Calculated properties

Ga at the bcc Mo Σ19 (116)[11̄0] symmetric tilt boundary, solute at the most compressed Mo site of the GB, 1 atom per 0.61 nm² / r2SCAN (remark: this method missed its lab check) / ΔE_seg (bulk Mo substitutional reference, negative = exothermic segregation): -1.06 eV